At the r²SCAN level, a neutral Al vacancy in Hf2Ga2Al (space group P4/mbm) (40-atom cell) shows an average displacement of first-nearest-neighbor atoms away from the defect site of -0.141 Å and a maximum host-atom displacement Δr$_{max}$ of 0.142 Å. At the LDA level, the point defect Vac$_\text{O}^{×}$ (next to 2 Ru) in LiBa$_3$Ru$_2$O$_9$ (space group P$\bar{3}$m1, No. 164) (30-atom cell, from the pure elements) (remark: doubtful: it includes the strain energy of another functional's geometry) shows a defect formation enthalpy ΔH$_f$ of 3.7 eV. At the r²SCAN level, the point defect Ge$_\text{O}$ in delafossite copper indium oxide (1 in 26) shows a net spin magnetization integrated over the cell of 2 Bohr magnetons and a largest atomic spin magnetic moment of 0.271 Bohr magnetons. At the PET-OMat-S (machine-learned potential) level, Pt$_6$SiGe (space group Cm, No. 8) shows an E$_{mix}$ (ref. Pt$_3$Si and Pt$_3$Ge, both C2/m) of 3.083 meV/atom.